Computed values

formula; space group; system; functional; mean nearest-neighbor separation [Å]; slab thickness between the outermost nuclei [Å]; min. internuclear distance [Å]
trigonal GeSi4C; P3m1, trigonal; (11-20)-oriented surface, slab thickness = 3.6 Å; GGA-PBEsol; 2.048; 2.823; 1.794
tetragonal TiZrCN; P4/mmm, tetragonal; (110)-oriented surface, slab thickness = 11.2 Å; r²SCAN; 2.160; 9.165; 2.035
trigonal Ti3CN2; P-3m1, trigonal; (10-10)-oriented surface, slab thickness = 10.4 Å; GGA-PBEsol; 2.005; 9.140; 1.885
ZrVP; Pnma; (001) surface, 15.6 Å film; GGA-PBEsol; 2.486; 14.21; 2.393